Calculations on Ba4MgSe5 (R-3m, no. 166) with mBEEF yield a hole conductivity effective mass (directional harmonic mean) of 0.828 m_0.
With SCAN+rVV10, we obtain for InGa5P6 (P31m, no. 157) a hole conductivity effective mass (directional harmonic mean) of 0.263 m_0.
Calculations on Mg4N2BrI (R-3m, no. 166) with TM yield a hole conductivity effective mass (directional harmonic mean) of 0.375 m_0.
With r2SCAN, we obtain for ordered InP0.5As0.5 (P2_1/m, no. 11) a hole conductivity effective mass (directional harmonic mean) of 0.125 m_0, a Hill-averaged shear modulus G_H of 30.92 GPa, an E_Hill of 78.39 GPa, a ν (Hill average) of 0.268 and an empirically predicted hardness H_V of 4.669 GPa.
With PBEsol, we obtain for Cs4AuIBrCl (P2/m, no. 10) (remark: doubtful) a hole conductivity effective mass (directional harmonic mean) of 1.543 m_0.
Calculations on Y2Si2Se7 (C2/m, no. 12) with r2SCAN+rVV10 yield a hole conductivity effective mass (directional harmonic mean) of 0.582 m_0.
With r2SCAN, we obtain for AuGaS2 (I-42d, no. 122) a hole conductivity effective mass (directional harmonic mean) of 0.204 m_0.
With SCAN+rVV10, we obtain for CdSiF6 (Fm-3m, no. 225) (remark: doubtful) a hole conductivity effective mass (directional harmonic mean) of 3.933 m_0.
Calculations on LaAlGa2O6 (R-3, no. 148) with r2SCAN+D3(BJ)-ATM yield a hole conductivity effective mass (directional harmonic mean) of 1.634 m_0.
Calculations on Cd2Zn3S2Se3 (Imm2, no. 44) with r2SCAN yield a hole conductivity effective mass (directional harmonic mean) of 0.353 m_0.
With HISS, we obtain for Fr2CuAgSO3 (Cm, no. 8) a hole conductivity effective mass (directional harmonic mean) of 2.030 m_0 and an ω_max(Γ) of the simulation cell of 647.5 cm^-1.
With PBEsol, we obtain for RbPbSbBr2Cl4 (C2, no. 5) (remark: doubtful) a hole conductivity effective mass (directional harmonic mean) of 3.211 m_0.
Calculations on LiHfIrSn (F-43m, no. 216) with LDA yield a hole conductivity effective mass (directional harmonic mean) of 0.627 m_0, a Hill-averaged shear modulus G_H of 88.41 GPa, an E_Hill of 227.7 GPa, a single-crystal elastic constant C11 of 251.6 GPa and a single-crystal elastic constant C12 of 142.3 GPa.
Calculations on InGaAl4P2As4 (Cm) with PBEsol yield a hole conductivity effective mass (directional harmonic mean) of 0.223 m_0, a Hill-averaged shear modulus G_H of 39.74 GPa, an E_Hill of 101.0 GPa, a ν (Hill average) of 0.270 and an empirically predicted hardness H_V of 6.001 GPa.
Calculations on ordered Cs0.5Li0.5H (R3m, no. 160) with mBEEF (remark: doubtful) yield a hole conductivity effective mass (directional harmonic mean) of 1.260 m_0.
With r2SCAN, we obtain for InAlPSb (P-4m2) a hole conductivity effective mass (directional harmonic mean) of 0.169 m_0, a Hill-averaged shear modulus G_H of 32.98 GPa, an E_Hill of 83.95 GPa, a single-crystal elastic constant C11 of 113.5 GPa and a single-crystal elastic constant C12 of 25.59 GPa.